Computed values

In₄TeSeS₂ (P1, No. 1), Cm ordering, 60% unlike pairs by HSE06+D3 -> average volume per atom 30 Å³ per atom